Computed values

At the HSE06 level, Pb<sub>2</sub>CeMnO<sub>6</sub> (C2/m) shows a maximum absolute site-projected moment within Mn spheres of 2.64 μ_B.

At the r²SCAN level, ordered Hf<sub>2.5</sub>Ti<sub>0.5</sub>Rh<sub>2</sub> (P4/mmm) (remark: metallic, and in good metals electrons carry most of the heat) shows a Pugh's ratio B/G of 3.08, a speed of longitudinal sound waves of 4.33 km/s, a transverse speed of sound of 2.06 km/s, an average sound velocity of 2.32 km/s, a θ<sub>Debye</sub> of 265 K and a minimum lattice contribution to the thermal conductivity of 0.69 W/m-K.

At the r²SCAN level, Ti<sub>4</sub>SiN<sub>2</sub> (Cmcm) shows a position of the reflectivity dip of 440 nm and a reflectivity at the bottom of the spectral dip of 41 %.

According to r²SCAN, HfMoGa (Imma) has a DOS at the Fermi level of 0.62 per eV per atom.

According to r²SCAN, Na<sub>2</sub>Dy<sub>2</sub>B<sub>2</sub>TeO<sub>10</sub> (P2<sub>1</sub>/c) has an electron effective mass at 2° from c* of 0.58 m_e, a b-axis electron effective mass of 0.69 m_e and an electron effective mass in a direction tilted 2 degrees from the a axis of 0.96 m_e.

At the r²SCAN level, V<sub>4</sub>W<sub>5</sub>Mo<sub>4</sub> (C2/m) shows a number of 3d electrons per vanadium atom in filled states of 3.9, a centre of gravity of the occupied V 3d states with respect to the Fermi energy of -1.55 eV, a number of 5d electrons per tungsten atom in filled states of 4.9, a centre of gravity of the occupied W 5d states with respect to the Fermi energy of -2.74 eV, a number of 4d electrons per molybdenum atom in filled states of 5.3 and a centre of gravity of the occupied Mo 4d states with respect to the Fermi energy of -2.60 eV.

According to r²SCAN, Cs<sub>2</sub>Ni<sub>3</sub>S<sub>4</sub> (Fmmm) has an average QTAIM atomic volume of Cs of 36.4 Å3, an average QTAIM atomic volume of Ni of 13.8 Å3 and an average QTAIM atomic volume of S of 26.4 Å3.

According to r2SCAN+U, AgCuScF6 (C2/c) has a volume per atom of 14.3 Å³/atom.

At the r²SCAN level, Y<sub>3</sub>MnPd<sub>12</sub> (P4/mmm) shows a number of 4d electrons per yttrium atom in filled states of 2.0, a centre of gravity of the occupied Y 4d states with respect to the Fermi energy of -2.83 eV, a number of 3d electrons per manganese atom in filled states of 5.4, a centre of gravity of the occupied Mn 3d states with respect to the Fermi energy of -2.98 eV, a number of 4d electrons per palladium atom in filled states of 9.4 and a centre of gravity of the occupied Pd 4d states with respect to the Fermi energy of -2.59 eV.

At the r2SCAN+U+rVV10 level, Cs<sub>3</sub>CoCl<sub>5</sub> (I4/mcm) shows an average QTAIM atomic volume of Cs of 37.4 Å3, an average QTAIM atomic volume of Co of 12.7 Å3 and an average QTAIM atomic volume of Cl of 34.6 Å3.

At the r²SCAN level, PdAuIn<sub>4</sub> (P4/mmm) shows a L* of 83, a CIELAB a* of 0.00, a yellowness (b*) of -11 and a CIELAB chroma C* of 11.

According to r²SCAN, SrScGe (P4/nmm) has a formation energy per atom of -0.71 eV atom⁻¹.